{"formula": "GeSi₂O₆", "sg": "No. 5", "case": "point defect Sb(Ge), 1-in-4 replacement", "xc": "LAK", "net μ_spin per cell [Bohr magnetons]": 1, "maximum local spin moment [Bohr magnetons]": 0.228}